{"compound": "monoclinic Ni₃PtFe₃Mn", "space_group": "No. 8", "method": "PBEsol+DMFT", "remark": "not the ground state", "largest screened d-shell local moment in the paramagnetic phase [μB]": 3.077, "largest unscreened (instantaneous) d-shell local moment [μB]": 3.365}
{"compound": "tetragonal MgNi₃", "space_group": "No. 139", "system": "fixed Pd₃Mg cell", "method": "PBEsol+DMFT", "largest screened d-shell local moment in the paramagnetic phase [μB]": 0.494, "largest unscreened (instantaneous) d-shell local moment [μB]": 1.012, "effective mass enhancement": 3.198}
{"compound": "orthorhombic Ru₅Co₂Fe", "space_group": "No. 65", "method": "PBEsol+DMFT", "remark": "not the ground state", "largest screened d-shell local moment in the paramagnetic phase [μB]": 1.211, "largest unscreened (instantaneous) d-shell local moment [μB]": 2.164, "effective mass enhancement": 1.664}
{"compound": "tetragonal Co₂Ta₃", "space_group": "No. 139", "method": "PBEsol+DMFT", "largest screened d-shell local moment in the paramagnetic phase [μB]": 0.288, "largest unscreened (instantaneous) d-shell local moment [μB]": 1.456, "effective mass enhancement": 1.296}
{"compound": "trigonal MoMn₂S₄Se₂", "space_group": "No. 156", "method": "PBEsol+DMFT", "largest screened d-shell local moment in the paramagnetic phase [μB]": 1.754, "largest unscreened (instantaneous) d-shell local moment [μB]": 2.487}
{"compound": "VRuCoAl", "space_group": "P4mm", "method": "PBEsol+DMFT", "largest screened d-shell local moment in the paramagnetic phase [μB]": 0.468, "largest unscreened (instantaneous) d-shell local moment [μB]": 1.832, "effective mass enhancement": 1.589}
{"compound": "trigonal Mo₅W", "space_group": "No. 164", "method": "PBEsol+DMFT", "largest screened d-shell local moment in the paramagnetic phase [μB]": 0.055, "largest unscreened (instantaneous) d-shell local moment [μB]": 1.747, "effective mass enhancement": 1.084}
{"compound": "cubic AuPd₇", "space_group": "No. 225", "method": "PBEsol+DMFT", "largest screened d-shell local moment in the paramagnetic phase [μB]": 0.140, "largest unscreened (instantaneous) d-shell local moment [μB]": 0.735, "effective mass enhancement": 1.263}
{"compound": "hexagonal VSe (vanadium(II) selenide)", "space_group": "No. 194", "method": "PBEsol+DMFT", "remark": "not the ground state", "largest screened d-shell local moment in the paramagnetic phase [μB]": 2.947, "largest unscreened (instantaneous) d-shell local moment [μB]": 3.098}
{"compound": "CrBiO3", "space_group": "Pm-3m", "system": "on the lattice of TiBiO3", "method": "PBEsol+DMFT", "largest screened d-shell local moment in the paramagnetic phase [μB]": 2.871, "largest unscreened (instantaneous) d-shell local moment [μB]": 3.021}
{"compound": "orthorhombic AgNiRhIr", "space_group": "No. 35", "method": "PBEsol+DMFT", "largest screened d-shell local moment in the paramagnetic phase [μB]": 0.367, "largest unscreened (instantaneous) d-shell local moment [μB]": 1.277, "effective mass enhancement": 1.505}
{"compound": "Mn2Co4AlGe", "space_group": "P4/mmm", "system": "+3% uniaxial strain along [001]", "method": "PBEsol+DMFT", "largest screened d-shell local moment in the paramagnetic phase [μB]": 3.374, "largest unscreened (instantaneous) d-shell local moment [μB]": 3.565}